When orthorhombic Mg2GeS4 (Pnma, orthorhombic) is calculated with DD-RSH-CAM with spin-orbit coupling, the calculated excess of the least direct gap over the band gap by DD-RSH-CAM is 0.10 eV.
When monoclinic NaSrBO3 (sodium strontium orthoborate) (P21/c, monoclinic) is calculated with DD-RSH-CAM with spin-orbit coupling, the calculated excess of the least direct gap over the band gap by DD-RSH-CAM is 0.03 eV.
When tetragonal CuHg2AlS4 (I-4, tetragonal) is calculated with DD-RSH-CAM with spin-orbit coupling, the calculated excess of the least direct gap over the band gap by DD-RSH-CAM is 0.00 eV.
When CsK(ClO4)2 (R-3m) is calculated with DD-RSH-CAM with spin-orbit coupling, the calculated excess of the least direct gap over the band gap by DD-RSH-CAM is 0.00 eV.
We ran DD-RSH-CAM with spin-orbit coupling on In2S3 (R-3c) and found that its calculated excess of the least direct gap over the band gap by DD-RSH-CAM is 0.21 eV.
We ran DD-RSH-CAM with spin-orbit coupling on rhombohedral ordered MgSe0.5S0.5 (R-3m, rhombohedral) and found that its calculated excess of the least direct gap over the band gap by DD-RSH-CAM is 0.88 eV.
We ran DD-RSH-CAM with spin-orbit coupling on monoclinic In2Si2O7 (indium disilicate) (C2/m, monoclinic) and found that its calculated excess of the least direct gap over the band gap by DD-RSH-CAM is 0.20 eV.
When monoclinic C4O2S4 (P21/c, monoclinic) is calculated with DD-RSH-CAM, the calculated excess of the least direct gap over the band gap by DD-RSH-CAM is 0.02 eV.
We ran DD-RSH-CAM with spin-orbit coupling on Pb3O2Br2 (Pnma) and found that its calculated excess of the least direct gap over the band gap by DD-RSH-CAM is 0.05 eV.
We ran DD-RSH-CAM with spin-orbit coupling on delafossite silver indium oxide and found that its calculated excess of the least direct gap over the band gap by DD-RSH-CAM is 0.96 eV.
When SrLaAlO4 (P212121) is calculated with DD-RSH-CAM with spin-orbit coupling, the calculated excess of the least direct gap over the band gap by DD-RSH-CAM is 0.00 eV.
We ran DD-RSH-CAM with spin-orbit coupling on Ba3SiO5 (I4/mcm) and found that its calculated excess of the least direct gap over the band gap by DD-RSH-CAM is 0.03 eV.
We ran DD-RSH-CAM with spin-orbit coupling on GeSi7 (P-43m) and found that its calculated excess of the least direct gap over the band gap by DD-RSH-CAM is 0.00 eV.
When orthorhombic Ca2CdSb2 (Pnma, orthorhombic) is calculated with DD-RSH-CAM with spin-orbit coupling, the calculated excess of the least direct gap over the band gap by DD-RSH-CAM is 0.00 eV.
When orthorhombic Ba2ZnS3 (Pnma, orthorhombic) is calculated with DD-RSH-CAM with spin-orbit coupling, the calculated excess of the least direct gap over the band gap by DD-RSH-CAM is 0.00 eV.
When cubic ordered Cd0.25Zn0.75S (P-43m, cubic) is calculated with DD-RSH-CAM with spin-orbit coupling, the calculated excess of the least direct gap over the band gap by DD-RSH-CAM is 0.00 eV.
When orthorhombic AgTa3O8 (Ibam, orthorhombic) is calculated with DD-RSH-CAM with spin-orbit coupling, the calculated excess of the least direct gap over the band gap by DD-RSH-CAM is 0.00 eV.
When stannite Cu2ZnSiTe4 (I-42m) is calculated with DD-RSH-CAM with spin-orbit coupling, the calculated excess of the least direct gap over the band gap by DD-RSH-CAM is 0.10 eV.
When Pb5Zr2Ti3O15 (Pmm2) is calculated with DD-RSH-CAM with spin-orbit coupling, the calculated excess of the least direct gap over the band gap by DD-RSH-CAM is 0.53 eV.
We ran DD-RSH-CAM with spin-orbit coupling on orthorhombic Ca2CdAs2 (Cmc21, orthorhombic) and found that its calculated excess of the least direct gap over the band gap by DD-RSH-CAM is 0.00 eV.
We ran DD-RSH-CAM with spin-orbit coupling on mullite-type Bi2Ga4O9 and found that its calculated excess of the least direct gap over the band gap by DD-RSH-CAM is 0.05 eV.
When monoclinic NaSi (sodium silicide) (C2/c, monoclinic) is calculated with DD-RSH-CAM, the calculated excess of the least direct gap over the band gap by DD-RSH-CAM is 0.10 eV.
When monoclinic ordered CdGeAs0.5P1.5 (C2, monoclinic) is calculated with DD-RSH-CAM with spin-orbit coupling, the calculated excess of the least direct gap over the band gap by DD-RSH-CAM is 0.00 eV.
We ran DD-RSH-CAM with spin-orbit coupling on Cd(C4H4N2)(SCN)2 (P21/m) and found that its calculated excess of the least direct gap over the band gap by DD-RSH-CAM is 0.09 eV.